DFT results

compound	space group	theory	width of the photon-energy range with hyperbolic dispersion [eV]	avg. Im ε_inter for λ from 800 to 2500 nm
Sc2Co	I4/mcm	r2SCAN meta-GGA	0.00	35
intermetallic Ta4Nb5W	P4/mmm	r2SCAN meta-GGA	0.00	12
intermetallic LaY2Ni4Ga2	C2/m	r2SCAN meta-GGA	0.00	37
ordered Ba0.75Sr0.25Mg2	R3m	r2SCAN meta-GGA	0.00	41
intermetallic CaNi2Al4	Pnma	r2SCAN meta-GGA	0.00	52
intermetallic La3RhPt	P2_1/m	r2SCAN meta-GGA	0.00	40
intermetallic Ba2PdGa	R3m	r2SCAN+rVV10	0.00	27
ScMgSn4	I4/mcm	r2SCAN meta-GGA	0.00	50
intermetallic BaCu6Al12	R-3m	r2SCAN meta-GGA	0.00	61
intermetallic ScMgPd	I4mm	r2SCAN meta-GGA	0.13	40
barium gold tin germanide Ba2Au4SnGe3	P-4m2	r2SCAN meta-GGA	0.00	27
intermetallic Y2MgCu2	Immm	r2SCAN meta-GGA	0.00	34